Computed values

When cubic zirconium oxide sulfide is calculated with DFT (r2SCAN), the E_form is -2.80 eV atom⁻¹.
When Hg2Ti2N (P-3m1) is calculated with DFT (r2SCAN), the average volume per atom is 15.6 Å3/atom.
When MoRhYO6 (P21/c) is calculated with DFT (r2SCAN), the average volume per atom is 11.7 Å3/atom.
We ran r2SCAN0 on Hf5CuBa24O36 (P-1) and found that its average volume per atom is 17.9 Å3/atom.
We ran RPBE on a (112)-oriented surface of SnAuPt4CoCa (P4/mmm) and found that its RPBE molecular adsorption energy of H2O is -0.56 eV.
When Sc5Ge4 (Pnma) is calculated with DFT (r2SCAN), the E_form is -0.93 eV atom⁻¹.
When Zn2Y11SrSe10 (P4/nmm) is calculated with DFT (r2SCAN), the bulk modulus B0 is 73 GPa.
When the H interstitial (H_i) in RuCd2Cl6 (R-3) is calculated with the study of a defect (r2SCAN+rVV10, against HSE06's band edges), the defect formation energy at mid-gap under the most favorable growth conditions is 1.95 eV.
We ran DFT (r2SCAN) on Y2RhCuAs2 (Pmmn) and found that its E_form is -1.14 eV atom⁻¹.
We ran DFT (r2SCAN) on Be31CaTe32 (P-43m) and found that its magnetic moment is 0.00 μB per atom.
We ran DFT (r2SCAN) on the (110) surface of Ni5Ge (Cmme) and found that its Ead (intact H2O, r2SCAN) is -0.48 eV.
When AgMg5 (P-6m2) is calculated with DFT (r2SCAN), the bulk modulus B0 is 45 GPa.
When Zr4Tl2N3 (R-3m) is calculated with DFT (r2SCAN), the density is 9.27 g/cm³, the ΔE vs. competing phases is 47 meV atom⁻¹, the crystal binding energy relative to isolated atoms is 5.90 eV atom⁻¹ and the density of states at the Fermi level is 0.36 per eV per atom.
We ran DFT (r2SCAN) on CuZn2Al (Pmm2) and found that its average volume per atom is 13.6 Å3/atom.
We ran DFT (r2SCAN) on CoAsP (Pbca) and found that its theoretical VBM–CBM gap is 0.82 eV.
When antifluorite dilithium sulfide is calculated with DFT (r2SCAN), the rigidity modulus is 35 GPa and the Young modulus is 83 GPa.